Crystal & Symmetry & Case & Theory & Remark & Total reaction energy per atom removed [eV] \\
\hline
InF$_3$(01$\bar{1}$2) slab & - & reaction In* + 3 F* + 3 CH4(g) → In vacancy + In(CH3)3(g) + 3 HF(g) at a top In atom (originally bonded to 6 F), 1.17 nm² slab cell & r2SCAN+rVV10 & this method missed its lab check on which materials etch & 7.82 \\
bulk ZnF2 & P42/mnm & etch reaction ZnF2(s) + 2 HCl(g) → ZnCl2(g) + 2 HF(g) & rev-vdW-DF2//r2SCAN+rVV10 & only r2SCAN+rVV10 has a lab check's verdict & 0.96 \\
amorphous HfF4 & - & reaction Hf* + 4 F* + HBr(g) → Hf vacancy + HfF3Br(g) + HF(g) at a top Hf atom (originally bonded to 6 F), 1.39 nm² cell & RPBE//r2SCAN+rVV10 & r2SCAN+rVV10 missed its lab check on which materials etch; one site of one small amorphous model & 0.93 \\
NiCl2(10-14) & - & reaction Ni* + 2 Cl* + C2H6(g) → Ni vacancy + NiCl(C2H5)(g) + HCl(g) at a top Ni atom (originally bonded to 5 Cl), 1.44 nm² cell & ωB97M-V//r2SCAN+rVV10 & r2SCAN+rVV10 missed its lab check on which materials etch; another spin state is close in energy & 5.35 \\